r2SCAN ΔSCF on HSE06 geometries run on nitrided GeO2 film on the Ge(001) substrate, Ge atom (bonded to 1 H at 1.51 Å and 3 O at 1.74 to 1.76 Å; 5.1 Å into the amorphous GeO2 from the interface) in a stack (remark: atoms' shifts narrowly missed their lab check; one small model of the interface; includes this model's interface dipole) finished: Ge 2p core-level shift with respect to the mean binding energy in the germanium interior = 1.89 eV
r2SCAN run on O-vacancy defect near the interface of an amorphous Al2O3 film on amorphous In3GaZn2O8, 0.1 Å into the amorphous In3GaZn2O8 from interface 1, at a site bonded to 1 Al + 1 Ga + 1 In (remark: one site in one model; a lower structure may be missing; the same calculation in HSE06 missed its lab check) finished: effective correlation energy U for defect charge q = +1 = -1.04 eV
r2SCAN+rVV10 run on amorphous MoO3 with 4.1 OH/nm² (model of the native oxide on Mo), reaction [C2H5O]* + Hf(NMe2)4 → NMe2* + [C2H5O]Hf(NMe2)3 (Hf(NMe2)4 = tetrakis(dimethylamido)hafnium) at a full inhibitor layer of ethanol (bound by EtOH + OH* → C2H5O* + H2O; 3.4 per nm²), 1.46 nm² cell (remark: not checked against measurements; from a constrained structure, not a true saddle; one patch of a glass that a learned potential made) finished: E_TS relative to the separated reactants = -1.53 eV, reaction barrier from the adsorbed state = 0.35 eV
B2GP-PLYP-D3(BJ)//ωB97X-D3(BJ) run on gas-phase dissociative ionization e⁻ + CoMe(CO) → Co(CO) + CH3⁺ + 2 e⁻ (remark: not checked against measurements) finished: minimum energy thermochemically required for the reaction at 0 K = 12.79 eV
HSE06 run on interstitial H near the interface of amorphous HfO2 on amorphous In2O3, 6.8 Å into the amorphous In2O3 from interface 2, bonded to 1 O at charge +1, bonded to 2 In at charge -1 (remark: one site in one model; this method missed its lab check) finished: Fermi contact coupling of 1H at the atom carrying the most spin, charge state 0 = 1149.1 MHz
binary-encounter-Bethe (BEB) theory on Hartree-Fock orbitals with an ωB97M-V threshold run on gaseous SiH(SiH3)2, name: hydridobis(silyl)silicon (remark: not checked against measurements) finished: total ionization cross section at an incident electron energy of 50 eV = 12.8 Å², total ionization cross section at an incident electron energy of 70 eV = 12.7 Å², total ionization cross section at an incident electron energy of 100 eV = 11.7 Å², total ionization cross section at an incident electron energy of 200 eV = 8.49 Å², total ionization cross section at an incident electron energy of 500 eV = 4.65 Å², total ionization cross section at an incident electron energy of 1000 eV = 2.74 Å²
ωB97M-V/SMD//B3LYP-D4 run on aqueous cleavage of the Si-C bond of Si(OH)3-CH2OH (a cluster model of a low-k film, as made or after a plasma) by OH⁻, 3 further explicit waters, etchant at 1 mol/L, associative path (remark: this method missed its lab check) finished: Gibbs energy of activation at 25 °C taken as the largest increase from the reactants or any preceding minimum = 110.3 kJ mol⁻¹, log10 of the Eyring rate constant per bond (s⁻¹) at 25 °C and 1 M etchant = -6.5, log k_2 (Eyring, per bond, k_2 in M⁻¹ s⁻¹, 25 °C, infinite dilution) = -5.3
ωB97M-V//r2SCAN+rVV10 run on α-cristobalite SiO2(101) with 4.9 F per nm², ligand transfer F* + Hacac → acac* + HF, which hands acac to a top Si atom (originally bonded to 3 O and 1 F), 1.63 nm² cell (remark: r2SCAN+rVV10 missed its lab check on barriers) finished: energy barrier from the adsorbed state = 1.23 eV, transition state energy with respect to the separated reactants = 0.67 eV, backward barrier from the adsorbed product state = 0.43 eV
rev-vdW-DF2//r2SCAN+rVV10 run on a-HfO2 with an areal fluorine density of 6.7×10¹⁴ cm⁻², reaction Hf(C2H5)* + F* + Zn(C2H5)2(g) → Hf(C2H5)2* + ZnF(C2H5)(g) at a top Hf atom (originally bonded to 5 F and 1 O), 1.19 nm² cell (remark: not checked against measurements; a state may be metastable; one patch of a glass that a learned potential made; the surface is metastable, as it has a lower form) finished: reaction energy for uptake of the ligand = 1.37 eV
PBEsol ΔSCF on HSE06+D3(BJ) geometries run on amorphous HfO2 film on a monolayer of WSe2, Se atom (bonded to 3 W at 2.50 to 2.55 Å; 3.1 Å from the defect's centre; 1.7 Å into the monolayer WSe2 from the interface) at a Se vacancy (charge -1; spin moment 1 μB; 1.6 Å into the monolayer WSe2 from the interface) in a stack (remark: atoms' shifts narrowly missed their lab check; one small model of the interface) finished: Se 3d core-level shift in the initial-state approximation, with respect to the same atom in the absence of the defect = -0.31 eV, final-state contribution to the Se 3d core-level shift relative to the same atom without the defect = 0.00 eV
rev-vdW-DF2 run on the reaction Al(CH3)Br2* → Al(CH3)Br* + Br* on Al-terminated Al3Ta(110) (remark: this method missed its lab check) finished: reaction barrier measured from the adsorbed reactant = 0.43 eV, E_TS − E(gas-phase reactant) = -1.66 eV
transition-state theory on optB88-vdW//r2SCAN+rVV10 run on β-Si3N4(0001) with mixed OH/NH termination (6.0 and 6.0 groups per nm², respectively), Mo(C6H6)2 adsorbed, 1.50 nm² cell, gas at 10 Pa (remark: not checked against measurements; a structure isn't fully relaxed; the slab has a lower form) finished: log10(θ) at adsorption-desorption equilibrium for the intact molecule, 250 °C, reactions ignored = -6.0